Computed values

Compound; Symmetry; System; Functional; Result; experiment
ScTaC2; R-3m; +1.6% biaxial strain in the (0001) plane; PET-OMAD-S (machine-learned potential); frequency of the lowest Γ-point optical mode (negative values denote imaginary frequencies) 185.1 cm⁻¹; -
FeCo2Au4; R-3m, No. 166; -; EAM (force field); frequency of the lowest Γ-point optical mode (negative values denote imaginary frequencies) 29.93 cm⁻¹; -
Ag2ZnSnS4; I-42m; +3.6% shear strain between [110] and [001]; SevenNet-l3i5+D3(BJ) (machine-learned potential); frequency of the lowest Γ-point optical mode (negative values denote imaginary frequencies) 44.39 cm⁻¹; -
GaAlS3; Pmn21, No. 31; -; MACE-MPA-0+D3(BJ) (machine-learned potential); frequency of the lowest Γ-point optical mode (negative values denote imaginary frequencies) -89.93 cm⁻¹; -
KGaBr3; R3c, No. 161; -; PET-OMat-S (machine-learned potential); frequency of the lowest Γ-point optical mode (negative values denote imaginary frequencies) -116.8 cm⁻¹; -
Ga2AlN3; P3m1; -; LDA; "frequency of the lowest Γ-point optical mode (negative values denote imaginary frequencies) 123.0 cm⁻¹; mean electronic dielectric constant ε∞ 5.253; orientationally averaged refractive index in the long-wavelength limit 2.292; optical birefringence (extraordinary minus ordinary) -0.005"; -
Cs3IBr2; P-6m2, No. 187; -; LDA; frequency of the lowest Γ-point optical mode (negative values denote imaginary frequencies) 38.03 cm⁻¹; -
TiSnS4; I-4, No. 82; -1.5% [001] uniaxial strain; LDA; frequency of the lowest Γ-point optical mode (negative values denote imaginary frequencies) 76.25 cm⁻¹; -
NaAlSi; P4/nmm, No. 129; -; PET-OMat-S (machine-learned potential); frequency of the lowest Γ-point optical mode (negative values denote imaginary frequencies) 116.2 cm⁻¹; -
TiMoCo6; P-6m2, No. 187; -; SevenNet-l3i5 (machine-learned potential); frequency of the lowest Γ-point optical mode (negative values denote imaginary frequencies) 78.40 cm⁻¹; -
aluminum chloride (AlCl3); C2/m, No. 12; at p = 4 GPa; PBE+D3(BJ); "frequency of the lowest Γ-point optical mode (negative values denote imaginary frequencies) 126.0 cm⁻¹; mean electronic dielectric constant ε∞ 3.443; orientationally averaged refractive index in the long-wavelength limit 1.855"; AlCl3 (C2/m) at ambient pressure: refractive index = 1.56 (at 589 nm)
YRu2Si2; I4/mmm, No. 139; at p = 12 GPa; PBEsol; frequency of the lowest Γ-point optical mode (negative values denote imaginary frequencies) 163.2 cm⁻¹; -
zirconium ditelluride (ZrTe2); -; isolated sheet, under an in-plane biaxial strain of +6%; PBE; frequency of the lowest Γ-point optical mode (negative values denote imaginary frequencies) 81.23 cm⁻¹; -
PtCo7Ge7Si; Cm, No. 8; -; MACE-MPA-0 (machine-learned potential); frequency of the lowest Γ-point optical mode (negative values denote imaginary frequencies) 59.43 cm⁻¹; -
Ir3Al; Pm-3m, No. 221; in the unit cell of Ir3In; PBEsol; frequency of the lowest Γ-point optical mode (negative values denote imaginary frequencies) 70.06 cm⁻¹; -
half-Heusler LuPtBi; -; -; RPBE; frequency of the lowest Γ-point optical mode (negative values denote imaginary frequencies) 106.5 cm⁻¹; -
Ni4MgSi; P-6m2, No. 187; -; SevenNet-l3i5 (machine-learned potential); frequency of the lowest Γ-point optical mode (negative values denote imaginary frequencies) -55.96 cm⁻¹; -
HfTiN2; P4/mmm, No. 123; -; PET-OMat-S (machine-learned potential); frequency of the lowest Γ-point optical mode (negative values denote imaginary frequencies) 195.9 cm⁻¹; -
indium(I) bromide (InBr); Cmcm, No. 63; +2% [100] uniaxial strain; rev-vdW-DF2; frequency of the lowest Γ-point optical mode (negative values denote imaginary frequencies) 23.15 cm⁻¹; -
hcp cadmium; -; ε_biax = +1% in the (0001) plane; AM05; frequency of the lowest Γ-point optical mode (negative values denote imaginary frequencies) 49.36 cm⁻¹; -
ScIn3N4; Pm-3m, No. 221; -; PBEsol; frequency of the lowest Γ-point optical mode (negative values denote imaginary frequencies) 118.2 cm⁻¹; -
tin disulfide (SnS2); Pa-3, No. 205; -; PBE; frequency of the lowest Γ-point optical mode (negative values denote imaginary frequencies) -43.03 cm⁻¹; -
θ-tantalum nitride; -; +2.4% [0001] uniaxial strain; PBEsol; frequency of the lowest Γ-point optical mode (negative values denote imaginary frequencies) 508.2 cm⁻¹; -
zircon-type hafnium silicate; -; strained +4.5% in shear between [110] and [001]; PBEsol; "frequency of the lowest Γ-point optical mode (negative values denote imaginary frequencies) 133.8 cm⁻¹; mean electronic dielectric constant ε∞ 3.974; orientationally averaged refractive index in the long-wavelength limit 1.993"; unstrained HfSiO4 (phase not stated): electronic permittivity = 3.8
Mg2ZnO3; P-3m1, No. 164; uniaxial strain ∥ [0001]: +1.6%, transverse dimensions constant; r²SCAN+D4; "frequency of the lowest Γ-point optical mode (negative values denote imaginary frequencies) 135.0 cm⁻¹; mean electronic dielectric constant ε∞ 3.467; orientationally averaged refractive index in the long-wavelength limit 1.862; optical birefringence (extraordinary minus ordinary) -0.009"; -
Sn4PbGe3; P3m1, No. 156; -; GFN1-xTB (tight binding); frequency of the lowest Γ-point optical mode (negative values denote imaginary frequencies) 16.28 cm⁻¹; -
LiYInP2; Pmmm, No. 47; -; PET-OMAD-S (machine-learned potential); frequency of the lowest Γ-point optical mode (negative values denote imaginary frequencies) -35.39 cm⁻¹; -
B2 MgAg; Pm-3m, No. 221; biaxially strained by +3% in the (001) plane, cell otherwise fixed; PET-OMAD-S (machine-learned potential); frequency of the lowest Γ-point optical mode (negative values denote imaginary frequencies) 184.7 cm⁻¹; -
Sr2MnVO6; Fm-3m; -; CHGNet 0.3.0 (machine-learned potential); frequency of the lowest Γ-point optical mode (negative values denote imaginary frequencies) -121.7 cm⁻¹; -
Ru2Ni2Cu3Al7; P4mm, No. 99; -; PET-OMat-S (machine-learned potential); frequency of the lowest Γ-point optical mode (negative values denote imaginary frequencies) 60.03 cm⁻¹; -
Tl2Te5; I4/m, No. 87; -; LDA; frequency of the lowest Γ-point optical mode (negative values denote imaginary frequencies) 20.23 cm⁻¹; -
tungsten disulfide (WS2); -; isolated sheet, under an in-plane biaxial strain of +1.5%; rVV10; frequency of the lowest Γ-point optical mode (negative values denote imaginary frequencies) 273.1 cm⁻¹; -